DFT results

A substitutional carbon impurity at the phosphorus site (C_P) (site 2 of 3) in a sheet of SiP (silicon phosphide) (1 out of 18) was studied in DFT-r2SCAN (remark: doubtful: it includes the strain energy of another functional's geometry), where its energy of substitution equals 1.64 eV.

Within DFT (LDA), Ag substituting for Pt in PtAl2 [I4/mmm] (under +1% of biaxial strain in the (001) plane, 1 in 8) (remark: doubtful: it includes the strain energy of another functional's geometry) is found to have an energy of substitution of 2.31 eV.

Within SevenNet-0+D3(BJ) (machine-learned potential), a substitutional cadmium impurity at the aluminum site (Cd_Al) in rhombohedral AlLaSc₂O₆ [R3, No. 146] (1 out of 4) is found to have an energy of substitution of 5.31 eV.

A substitutional vanadium impurity at the titanium site in orthorhombic TiZrBa₂O₆ [Pmm2, No. 25] (1 out of 4) was studied in DFT-r2SCAN, where its energy of substitution equals 2.31 eV.

A substitutional hafnium impurity at the tantalum site (Hf_Ta) in orthorhombic NbTaLi₂S₆ [Pmc2₁, No. 26] (1 out of 4) was studied in DFT-r2SCAN (remark: doubtful: it includes the strain energy of another functional's geometry), where its energy of substitution equals -0.54 eV.

A substitutional fluorine impurity at the oxygen site (F_O) (4-fold site) in rhombohedral Nb₂LiNaO₆ [R3, No. 146] (1 out of 24) was studied in RPBE (remark: doubtful: it includes the strain energy of another functional's geometry), where its energy of substitution equals -0.13 eV.

Nb substituting for W in WMoSe4 [P-3m1] (1 in 6) was studied in PBE+D3(BJ), where its energy of substitution equals -0.85 eV.

Within PET-OMAD-S+D3(BJ) (machine-learned potential), a substitutional cesium impurity at the barium site (Cs_Ba) (7-fold site) in orthorhombic AlBa₃As₃ [Cmce, No. 64] (1 out of 12) is found to have an energy of substitution of 1.90 eV.

A substitutional lead impurity at the indium site (Pb_In) (next to 3 As and 1 P) in CuPt-ordered InP₀.₅As₀.₅ (1 out of 14) was studied in TPSS (remark: doubtful: it includes the strain energy of another functional's geometry), where its energy of substitution equals 1.08 eV.

Within DFT-r2SCAN, a substitutional cadmium impurity at the indium site (Cd_In) in wurtzite indium phosphide [P6₃mc, No. 186] (1 out of 18) (remark: doubtful) is found to have an energy of substitution of 1.12 eV.

A substitutional phosphorus impurity at the oxygen site (P_O) in orthorhombic Ba₂OI₂ [Ibam, No. 72] (1 out of 10) was studied in DFT-r2SCAN, where its energy of substitution equals 5.78 eV.

Within DFT-PBEsol, Si substituting for Ir in Zr2Ir [I4/mcm] (1 in 8) is found to have an energy of substitution of -0.10 eV.

Within PW91, Se substituting for P (site 2 of 3) in Nb4AsP3 [Cc] (1 in 12) (remark: doubtful: it includes the strain energy of another functional's geometry) is found to have an energy of substitution of 0.58 eV.

A substitutional silicon impurity at the gallium site (Si_Ga) in tetragonal Ga₄Ti₂Y [I4/mmm, No. 139] (1 out of 16) was studied in DFT (LDA), where its energy of substitution equals -0.22 eV.

Within DFT-PBEsol, a substitutional palladium impurity at the nickel site (Pd_Ni) (site 2 of 2) in orthorhombic Ni₃CoFe₂B₆ [Amm2, No. 38] (1 out of 6) is found to have an energy of substitution of 1.11 eV.

Within DFT (LDA), a substitutional antimony impurity at the sulfur site (Sb_S) (next to 3 W) in hexagonal WTaS₄ [P6̄m2, No. 187] (1 out of 16) (remark: doubtful: it includes the strain energy of another functional's geometry) is found to have an energy of substitution of 2.61 eV.

A substitutional oxygen impurity at the nitrogen site (O_N) in rock-salt aluminum nitride (1 out of 16) was studied in PBE+D4 (remark: doubtful: it includes the strain energy of another functional's geometry), where its energy of substitution equals 1.25 eV.

Ni substituting for Au in hcp Au [P63/mmc] (1 in 36) was studied in MACE-MPA-0 (machine-learned potential), where its energy of substitution equals 0.43 eV.

Within PET-OMat-S (machine-learned potential), a substitutional lithium impurity at the cadmium site (Li_Cd) in tetragonal CdAl₂O₄ (cadmium aluminate) [I4₁/amd, No. 141] (1 out of 4) is found to have an energy of substitution of -0.51 eV.

A substitutional silicon impurity at the indium site (Si_In) in delafossite copper indium oxide [R3̄m, No. 166] (1 out of 7) was studied in DFT-PBEsol (remark: doubtful: it includes the strain energy of another functional's geometry), where its energy of substitution equals -1.89 eV.

A substitutional gallium impurity at the tin site (Ga_Sn) in trigonal SnZrS₂Se₂ [P3m1, No. 156] (1 out of 4) was studied in PBE+D3(BJ), where its energy of substitution equals 0.45 eV.

A substitutional lead impurity at the arsenic site (Pb_As) in tetragonal CuAgMg₂As₂ [P4̄m2, No. 115] (1 out of 8) was studied in DFT-PBE, where its energy of substitution equals 1.37 eV.

A substitutional cobalt impurity at the magnesium site (Co_Mg) (4-fold site) in tetragonal AlMg₂N₂I [I4̄m2, No. 119] (1 out of 10) was studied in DFT-r2SCAN, where its energy of substitution equals 2.55 eV.

Within DFT-PBE, O substituting for C (site 3 of 3) in Hf8C5 [R-3m] (1 in 10) (remark: doubtful: it includes the strain energy of another functional's geometry) is found to have an energy of substitution of -3.56 eV.

A substitutional lead impurity at the gallium site (Pb_Ga) (site 2 of 3) in monoclinic ordered Ga₁.₅Al₀.₅O₃ [Cm, No. 8] (1 out of 9) was studied in DFT-r2SCAN (remark: doubtful: it includes the strain energy of another functional's geometry), where its energy of substitution equals 4.67 eV.

Within DFT (LDA), a substitutional lead impurity at the lithium site (Pb_Li) in ilmenite lithium niobate (1 out of 8) (remark: doubtful: it includes the strain energy of another functional's geometry) is found to have an energy of substitution of 4.29 eV.

Within DFT-r2SCAN, O substituting for N (next to 3 Al and 1 Ga) in Ga5AlN3P3 [P3m1] (1 in 9) is found to have an energy of substitution of -1.67 eV.

Within DFT (LDA), P substituting for Si (site 4 of 6) in Ge2Si3 [Cm] (1 in 18) (remark: doubtful: it includes the strain energy of another functional's geometry) is found to have an energy of substitution of 0.31 eV.

Within PET-MAD-S 1.6 (machine-learned potential), a substitutional phosphorus impurity at the arsenic site (P_As) in wurtzite aluminum arsenide [P6₃mc, No. 186] (1 out of 24) is found to have an energy of substitution of -0.21 eV.

Within DFT-PBE, a substitutional gallium impurity at the germanium site (Ga_Ge) (site 2 of 6) in trigonal ordered Ge₀.₇₅Si₀.₂₅ [P3m1, No. 156] (1 out of 24) is found to have an energy of substitution of 0.24 eV.

A substitutional copper impurity at the gold site (Cu_Au) in orthorhombic AuLa [Cmcm, No. 63] (-0.5% (001) epitaxial strain, dopant fraction 1/12) was studied in vdW-DF (remark: doubtful: it includes the strain energy of another functional's geometry), where its energy of substitution equals 1.34 eV.

In substituting for Ge (site 2 of 4) in Si2GeN4 [P1] (1 in 4) was studied in DFT-PBE (remark: doubtful), where its energy of substitution equals 3.26 eV.